Calculated properties

| formula | system | theory | remark | result |
|---|---|---|---|---|
| N-terminated ε-TaN(10-11) surface with one N atom of its top plane replaced by Ta | Ta displaced from the lattice site after relaxation | rev-vdW-DF2 | this method missed its lab check on pure metals | substitution energy of Ta for N, Ta from solid Ta, N returned to gaseous NH3 minus 3/2 H2 3.96 eV |
| Mo substituting for one Si atom at a depth of 5.0 Å in Si/Ti-terminated TiSi(210) | axis convention b < c < a | RPBE on rescaled rev-vdW-DF2 geometries | the same calculation in rev-vdW-DF2 missed its lab check on pure metals | ΔE_sub (Mo from Mo(s), Si to Si(s)) 2.72 eV |
| TiN(100) with Zn in place of one Ti atom 4.2 Å below the surface | - | BEEF-vdW on rescaled rev-vdW-DF2 geometries | the same calculation in rev-vdW-DF2 missed its lab check on pure metals | ΔE_sub (Zn from Zn(s), Ti to Ti(s)) 3.99 eV |
| H in place of one Rh atom 1.8 Å below the Rh(100) surface | H sits at the side of the vacancy, whose formation is included | rev-vdW-DF2 | this method missed its lab check on pure metals | defect formation energy of substitutional H at Rh site, referenced to gaseous ½ H2 and elemental solid Rh 1.20 eV; energy change on moving the impurity to this site from an equivalent site 3.7 Å below the surface -0.68 eV |